DFT results

| formula | system | theory | remark | result |
|---|---|---|---|---|
| Ir(111)-(2×2)-O (θ = 1/4, fcc sites) | C atom (bonded to H and 2 C, and to O of the surface) of intact adsorbed aniline, surface concentration Γ = 0.98 nm⁻² | r²SCAN ΔSCF on r²SCAN+rVV10 geometries | not checked against measurements; a bond of the surface opens | EB(C 1s) + φ(adsorbate-free surface) − EB(C 1s of aniline gas, site bonded to H and 2 C with heavy atoms at 1.39 and 1.39 Å) 1.27 eV; initial-state part of the C 1s shift (relative to C bonded to H and 2 C in gaseous aniline, 1.39 and 1.39 Å from its heavy neighbours, after adding the adsorbate-free surface's work function) 3.30 eV; final-state (screening) part of the C 1s shift (relative to C bonded to H and 2 C in gaseous aniline, 1.39 and 1.39 Å from its heavy neighbours, after adding the adsorbate-free surface's work function) -2.03 eV |
| CH2OH adsorbed on Mo(110) precovered with 6.2 Br per nm² | 1.12 nm² cell | rev-vdW-DF2 | - | net adsorbate charge (Bader partitioning of the electron density) -0.46 e; adsorbate-induced work function change -0.08 eV; ω_max of the adsorbate (harmonic) 3525 cm⁻¹ |
| reaction 5/8 Mo3Si(s) + SiH2Cl2(g) → 3/8 Mo5Si3(s) + 1/2 SiCl4(g) + H2(g) | - | r²SCAN+rVV10//rev-vdW-DF2 | not checked against measurements | ΔE_elec of reaction -0.47 eV; reaction free energy at 200 °C with each gas at 1 bar -0.66 eV; reaction free energy at 300 °C with each gas at 1 bar -0.69 eV; reaction free energy at 400 °C with each gas at 1 bar -0.73 eV |
| reaction Ru(tmm)(CO)3* → Ru(tmm)(CO)2* + CO* on Ru(0001) precovered with 5.0 O per nm² | 1.59 nm² cell, tmm: trimethylenemethane | optB88-vdW//rev-vdW-DF2 | the same calculation in rev-vdW-DF2 missed its lab check on clean surfaces' barriers; the clean surface's value is doubtful | ETS(covered) − ETS(clean), both relative to the gas phase 0.71 eV |
| Rh(cod)Cp adsorbed on Rh(111) precovered with 5.1 H per nm² | 1.57 nm² cell, cod: 1,5-cyclooctadiene | RPBE//rev-vdW-DF2 | the same calculation in rev-vdW-DF2 missed its lab check on clean surfaces | formation energy (against Rh(cod)Cp(g)) 0.29 eV; weakening of adsorption relative to the clean surface (positive if weaker) 0.11 eV |
| antiparallel bilayer of HfS2 on ZrS2 midway between AbC AcB and AbC BaC stacking | stacking written from the bottom layer up, anion sites capitalized, lattice mismatch fully accommodated by strain | DFT (LDA) | not checked against measurements | total energy relative to the AbC AcB stacking 12.39 meV per unit cell; interlayer distance between facing atomic planes 2.953 angstrom; change in electrostatic potential from the bottom vacuum to the top vacuum 32.3 mV |
| CH3CCH* on Al/Ni-terminated NiAl(110) | - | r²SCAN+rVV10//rev-vdW-DF2 | the same calculation in rev-vdW-DF2 missed its lab check on binding energies | harmonic Gibbs free energy of adsorption at 10 Pa and 200 °C -0.99 eV; harmonic Gibbs free energy of adsorption at 10 Pa and 300 °C -0.73 eV; harmonic Gibbs free energy of adsorption at 10 Pa and 400 °C -0.47 eV |
| alpha-Al2O3 | Si dopant on an Al site, charge 0, spin 1/2, about C3 symmetry, nucleus: Si with 3 O at 1.73 Å, part of the defect and with the most spin | PBEsol on HSE06 geometries | this charge is never the stable one; the isotropic part lacks core polarization | ²⁹Si Fermi contact term -2404 MHz; silicon-29 dipolar hyperfine coupling constant (A∥ − A_iso)/2 -36.0 MHz |
| α-cristobalite SiO2(101) slab with single (Q3) silanols at a coverage of 4.9 nm⁻² | intact adsorbed (benzene)(1,3-cyclohexadiene)ruthenium, surface concentration Γ = 0.61 nm⁻² | r²SCAN on r²SCAN+rVV10 geometries | - | adsorbate-induced VL shift vs. the surface before adsorption -0.50 eV |
| N interstitial impurity inside a free-standing trigonal-prismatic (2H) MoTe2 monolayer | - | DFT-HSE06 | the defect holds the carrier little better than the perfect sheet does; a charge is only barely stable; such values missed their lab check | (-/2-) double acceptor level above the valence band 1.85 eV; (-/2-) double acceptor level below the conduction band -0.28 eV; CTL (-1/-2) w.r.t. vacuum -3.37 eV |
| (110)-oriented 180° domain wall in tetragonal PbTiO3 | held at its room-temperature lattice | DFT-PBEsol | the same calculation in r2SCAN+rVV10 missed its lab check | wall thickness 2ξ for a tanh profile 2.8 angstrom |
| gas-phase reaction GaMe2(NHEt) → GaMe2 + NHEt | - | a collision-limit estimate on CCSD(T)//PBE0-D3(BJ) | not checked against measurements | log10 k∞ (s⁻¹), upper bound, 200 °C -21.9; log10 k∞ (s⁻¹), upper bound, 300 °C -14.7; log10 k∞ (s⁻¹), upper bound, 400 °C -9.7 |